Calculated properties

[r2SCAN+rVV10 on a learned potential's paths] Pb3SnTe4 in Pm-3m, Te migration by the vacancy mechanism, charge: -2, path: the easiest: barrier height for migration = 1.08 eV
[r2SCAN] tantalum (Ta) in Im-3m, no. 229, dilute limit of Y doping (remark: it replaces Ta): heat of solution with respect to the pure elemental solute = 2.13 eV, dissolution energy at saturation = 2.13 eV, volume difference relative to the pure host = 8.6 Å³ per solute atom, maximum binding energy between the solute and a neighbouring vacancy = 1.07 eV
[r2SCAN+rVV10] PaHBrCl in R3m: E_exf per unit area = 14.6 meV/Å^2, layer exfoliation energy (ΔE_exf) = 46 meV atom⁻¹, vacuum level difference between the two sides of the monolayer = 0.08 eV, net magnetic moment of the monolayer = 2 μB per formula unit
[r2SCAN with HSE06 band edges] Cu2Al2TeSe3 in C2, no. 5, V_Se center, site 4c at 0.25 0.26 0.75, in the growth that favours it most (remark: further charges may be stable): ΔEf(q = +2) with the Fermi energy at the VBM = 1.40 eV, ΔEf(q = +1) with the Fermi energy at the VBM = 2.73 eV, ΔEf(q = 0) with the Fermi energy at the VBM = 2.34 eV, ΔEf(q = -1) with the Fermi energy at the VBM = 3.77 eV, ΔEf(q = -2) with the Fermi energy at the VBM = 5.77 eV, ΔEf(q = -3) with the Fermi energy at the VBM = 8.85 eV